Computed values

r2SCAN+rVV10 gives Nd7B8C8Te2SeS2 [P1] a density ρ of 6.18 g/cc, an energy above the lowest-energy combination of other phases of 25 meV per atom and a DOS(E_F) of 0.15 per eV per atom.

r²SCAN predicts that CuTaS3 [Pnma] has a magnetic moment of 0.0 μB/atom.

r²SCAN predicts that CaIn3GeN5 [C2221] has a magnetic moment of 0.0 μB/atom.

the study of a defect (r2SCAN+rVV10, against HSE06's band edges) gives H at an interstitial site in BeSiB2As4 [I-4] a defect formation energy (DFE) with E_F at the center of the band gap, under defect-favoring growth conditions of 2.41 eV.

r²SCAN gives the (120) surface plane of wolframite-type zinc molybdate a surface energy γ of 0.7 J/m².

r2SCAN+rVV10 gives K2Sc8S9 [P6_3/mmc] a magnetic moment of 0.0 μB/atom.

r²SCAN predicts that SmNi2As2 [P4/nmm] has a density ρ of 8.56 g/cc, an energy above the lowest-energy combination of other phases of 4 meV per atom and a DOS(E_F) of 0.33 per eV per atom.

r²SCAN gives Ag5Fe4Ga3Se12 [I-4] a computed bandgap energy of 0.0 eV.

r²SCAN gives Hg5Ga16Ge3As24 [Pmm2] a rigidity modulus of 33 GPa and an E-modulus of 86 GPa.

GGA-PBEsol gives the (211) surface of Sc3Hf3Ru8Bi2 [Pm-3m] a surface energy γ of 2.3 J/m².

r²SCAN gives C14 CaMg2 a magnetic moment of 0.0 μB/atom.

r²SCAN gives Zr4SnTa2O14 [C2/c] a density ρ of 6.86 g/cc, an energy above the lowest-energy combination of other phases of 20 meV per atom and a cohesive energy per atom of 7.18 eV/atom.

the study of doping limits (r2SCAN, against HSE06's band edges) predicts that delafossite CuInO2 [R-3m] has a VBM-referenced Fermi energy at the hole-doping limit of -0.41 eV.

r²SCAN gives the (10-10) surface of Sr2Th3CSb3 [P63/mcm] a WF of 3.6 eV.

HSEsol gives Sc24PoTe12S23 [Pmm2] a cell volume per atom of 25 Å3/atom.

r²SCAN gives Co7Si18 [R-3m] a magnetic moment of 0.0 μB/atom.